{"compound": "clean Si(001)-2×1 with rebonded SB steps", "system": "reaction AsH3(g) → AsH2* + H* (dissociative adsorption) at the two atoms of the upper terrace's last dimer (bare Si and bare Si), 4.73 nm² cell", "method": "transition-state theory on RPBE//r²SCAN+rVV10", "remark": "r2SCAN+rVV10 missed its lab check on barriers; the steps were kept buckled, though a level form with spins is lower in some methods", "log10 of the reaction rate per free site in s⁻¹ from the gas at 1 Torr and 400 °C": 1.0, "log10 of the reaction rate per free site in s⁻¹ from the gas at 1 Torr and 600 °C": 1.4, "log10 of the reaction rate per free site in s⁻¹ from the gas at 1 Torr and 800 °C": 1.7, "log10 of the reaction rate per free site in s⁻¹ from the gas at 1 Torr and 1000 °C": 1.9, "log10 k (s⁻¹) for barrier crossing from the adsorbed state, 400 °C": 9.4, "log10 k (s⁻¹) for barrier crossing from the adsorbed state, 600 °C": 10.2}
{"compound": "α-cristobalite SiO2(101) with single silanols (one OH per surface Si) at 4.9 per nm²", "system": "reaction O-SiMe2(NMe2)* + H2 → O-SiHMe2* + HNMe2 (co-reactant's ligand exchange; following O-H* + SiMe2(NMe2)2 → O-SiMe2(NMe2)* + HNMe2; the grafted Si is bonded to one O of the surface), 1.63 nm² surface cell", "method": "transition-state theory on ωB97M-V//r²SCAN+rVV10", "remark": "r2SCAN+rVV10 missed its lab check on barriers", "log10 of the reaction rate per free site in s⁻¹ from the gas at 1 Torr and 100 °C": -24.9, "log10 of the reaction rate per free site in s⁻¹ from the gas at 1 Torr and 200 °C": -18.9, "log10 of the reaction rate per free site in s⁻¹ from the gas at 1 Torr and 300 °C": -15.0, "log10 of the reaction rate per free site in s⁻¹ from the gas at 1 Torr and 400 °C": -12.2}
{"compound": "Si0.5Ge0.5(100)-(2×1), with one Cl on each dimer atom", "system": "etch step Cl2(g) → 2 Cl (together on the site's own Si), with the surface's Ge-Si (the named bond) and Si-Cl parted (the first reaction of Cl2 near the Si-Ge back bond of (*Ge)(*Si)SiCl2; once the site has reacted with 1 Cl2), 1.22 nm² cell", "method": "transition-state theory on RPBE//r²SCAN+rVV10", "remark": "r2SCAN+rVV10 missed its lab check on barriers; a higher saddle may lie on the way; another bond may react more easily; includes the strain of a crowded layer; one random arrangement of the alloy", "log10 of the reaction rate per free site (s⁻¹) from the gas at 1 Torr and 25 °C": -21.7, "log10 of the reaction rate per free site (s⁻¹) from the gas at 1 Torr and 250 °C": -11.3, "log10 of the reaction rate per free site (s⁻¹) from the gas at 1 Torr and 600 °C": -5.7}
{"compound": "OH-terminated anatase TiO2(001) with 4.7 terminal OH groups per nm²", "system": "reaction O-H* + TiCl4 → O-TiCl3* + HCl (first ligand exchange), 1.28 nm² surface cell", "method": "transition-state theory on RPBE//r²SCAN+rVV10", "remark": "r2SCAN+rVV10 missed its lab check on barriers; other bonds change too; the products lie above the transition state", "log10 of the reaction rate per free site in s⁻¹ from the gas at 1 Torr and 400 °C": -1.7}